Computed values

orthorhombic BeHBr (space group Cmc21) was studied in r2SCAN+rVV10, where its Be–H nearest-neighbor distance equals 1.42 Å and its Be–Br nearest-neighbor distance equals 2.19 Å.

Within r2SCAN+rVV10, orthorhombic Cs2PtSe2 (space group Immm) is found to have a Pt–Se nearest-neighbor distance of 2.50 Å and a Cs–Se nearest-neighbor distance of 3.61 Å.